Calculated properties

Crystal; Space group; Case; Method; Remark; Result
AlSb; F-43m; Mg on Al's site at the intrinsic stacking fault on (111), charge -1; PBEsol on rescaled r2SCAN geometries (VASP); "not checked against measurements; uncertain by about 0.005 eV from the potential step across the fault"; dopant segregation energy at the site closest to the fault plane, taken from the side of the polar fault with the lower dopant energy, negative values meaning segregation is favored -0.021 eV
single Cu impurity atom in low-density glassy SiO2; -; mean over cells' lowest sites; DD-PBE0 on r2SCAN geometries; "not checked against measurements; the glass is a bond-switching model"; "(2+/1+) thermodynamic transition level above the valence band edge 3.36 eV; (1+/1−) thermodynamic transition level above the valence band edge 7.85 eV"
reaction Nb(N(CH3)2)2* → Nb(N(CH3)2)* + N(CH3)2* on Si-terminated NbSi2(10-12); -; -; rev-vdW-DF2; -; "Nb-N bond length in the transition state (breaking bond) 3.94 Å; modulus of the imaginary harmonic frequency of the transition structure on a rigid slab 58 cm-1; Bader charge on the adsorbate in the transition state (net) 0.03 e; ZPVE correction to the forward barrier height -0.07 eV"
gas-phase ion-pair formation e⁻ + MoCpMe(CO) → MoCpMe⁻ + CO⁺ + e⁻; -; -; B2GP-PLYP-D3(BJ)//ωB97X-D3(BJ); "not checked against measurements; a ground state's spin is unsure"; reaction threshold energy from thermochemistry at 0 K 15.05 eV
EtSH adsorbed on hydroxylated β-Ga2O3(010), with 5.8 terminal OH and 5.8 bridging OH per nm²; -; coverage 0.73 per nm², intact; r2SCAN+rVV10; -; "shortest bond from adsorbate S to surface Ga 2.60 Å; shortest S-H···O hydrogen bond length, from adsorbate H to acceptor O 1.96 Å; largest change in d(S–H) from the free to the adsorbed molecule 0.018 Å"
amorphous Ta75Si25; -; without spin, neighbours within 0.45 Å of the summed covalent radii; DFT (r2SCAN); a learned potential made the glass; "mean number of Si nearest neighbors per Si atom 0.27; average number of Ta atoms in the first coordination shell of Si 8.89; average number of Si atoms in the first coordination shell of Ta 2.96; mean number of Ta nearest neighbors per Ta atom 11.14"
Mo-for-Si substitution at the CSL interface of tetragonal MoSi2(110) and WC-type TaN(0001) (N-terminated); -; most stable site, one antisite atom per 0.71 nm², matched at 4:9 surface cells, rotated by 0.1°, TaN strained by 2.8% and 2.5%; DFT (r2SCAN); an idealized interface, with no sites tried inside the TaN; "nearest-neighbor Mo-N distance from the antisite atom 1.92 Å; d_min(Mo-Mo) from the antisite atom 2.62 Å; Bader partial charge of the Mo antisite defect atom 1.43 e; Hirshfeld magnetic moment of the Mo antisite 0.00 μB; atomic volume of the Mo antisite from Voronoi tessellation 14.1 Å^3"
cubic zinc-blende Al0.67Sc0.33N with 2.08% of the cations substituted by La; -; stress-free, one quasi-random Al31Sc16LaN48 cell; DFT (LDA); not checked against measurements; ΔE relative to wurtzite 114.7 meV per formula unit
bare Cu(111) surface; -; "surface Cu atom (bonded to 9 Cu, and to S of the adsorbate; 0.1 Å above the adsorbate-free surface's top heavy atom) beside intact adsorbed H2S, coverage 1.14 per nm²"; PBEsol ΔSCF on r2SCAN+rVV10 geometries; -; "Cu 2p3/2 core-level binding energy relative to E_F (calibrated against one experimental peak) 932.79 eV; ΔE_B(Cu 2p3/2) relative to the substrate line -0.02 eV"
surface reaction hfac(ads) → CF3C(O)CC(CF3)O(ads) + H(ads) on Ru(0001); -; hfac: hexafluoroacetylacetonate; optB88-vdW//rev-vdW-DF2; the same calculation in rev-vdW-DF2 missed its lab check; E_a from the adsorbed reactant 0.95 eV
gas-phase dissociative electron attachment e⁻ + MoCl5(NHMe) → MoCl4(NHMe) + Cl⁻; -; -; PBE0-D3(BJ)//ωB97X-D3(BJ); not checked against measurements; reaction threshold energy from thermochemistry at 0 K -2.23 eV
Ti-doped polar orthorhombic HfO2 (Pca2₁) with Ti on 12.5% of cation sites; -; (001) film at 0% biaxial strain, one quasi-random Hf28Ti4O64 cell, single domain, axis 1 the long one and 3 along the polarization as counted from fluorite; r2SCAN+rVV10; not checked against measurements; substrate-clamped piezoelectric constant d33,f in the out-of-plane direction -5.01 pm/V
cluster of 4 Ag atoms on the bare (0001) surface of α-Al2O3; -; lowest form found, unreacted with the surface; DFT (PBEsol); "the same calculation in r2SCAN+rVV10 missed its lab check; the flat form isn't level"; "island binding energy per atom with respect to well-separated adatoms (> 0 if bound) 1.31 eV; E_detach (one atom to an isolated adatom) 2.14 eV; energy per atom relative to the bulk metal 1.10 eV; per-atom atomization energy of the supported cluster, to free atoms and the bare surface 1.99 eV; energy to split into supported clusters of 2 and 2 atoms 0.91 eV"
GaP (gallium phosphide); -; Sn_Ga center; hybrid DFT (HSE06); -; "nearest-neighbour distance d_NN of Sn (neighbour: P), charge +1 2.48 Å; off-center displacement of Sn (charge state +1) 0.02 Å; nearest-neighbour distance d_NN of Sn (neighbour: P), charge 0 2.51 Å; off-center displacement of Sn (charge state 0) 0.21 Å"
(Si2Ga)≡N• dangling bond near the Si3N4/polar GaN interfaces; -; 1.1 Å into the amorphous Si3N4 from interface 1, the Ga face, (0001), of GaN against Si3N4, total charge +1, reaction: N-H + H on an anion → bare N + H2; hybrid DFT (HSE06); "one path at one site in one model; not checked against measurements"; energy of the reaction's starting state measured from an isolated uncharged dangling bond, H2 in vacuum and a hole at the GaN valence-band top -3.51 eV
TiN(111)/Hf0.5Zr0.5O2 (orthorhombic)/TiN(111) + 5.6 O/nm²; -; "Al on N's site (in the electrode's outer plane that the polarization points towards; nearest its centre are Al at 0.0 Å, O at 1.9 Å and N at 1.9 Å) in a stack"; PBEsol on r2SCAN geometries; "atoms' shifts narrowly missed their lab check; one small model of the interface; the oxide has a head-to-head domain wall; includes a wider rearrangement of the stack; atoms move off their sites"; "initial-state Ti 2p core-level shift (CLS) in binding energy due to the defect for a single atom at 2.8 Å from its centre (higher in value of 2 inequivalent sites there) -0.24 eV; defect-induced initial-state Ti 2p binding-energy shift for one atom 2.9 Å from the defect center (lower-valued of 2 site types at that distance) -0.14 eV; initial-state Ti 2p core-level shift (CLS) in binding energy due to the defect for a single atom at 2.9 Å from its centre (higher in value of 2 inequivalent sites there) 0.08 eV; defect-induced initial-state Ti 2p binding-energy shift for one atom 3.0 Å from the defect center (lower-valued of 2 site types at that distance) -0.32 eV; initial-state Ti 2p core-level shift (CLS) in binding energy due to the defect for a single atom at 3.0 Å from its centre (higher in value of 2 inequivalent sites there) -0.09 eV; initial-state Ti 2p core-level shift (CLS) in binding energy due to the defect for a single atom at 3.1 Å from its centre (3rd highest in value of 3 inequivalent sites there) -0.54 eV"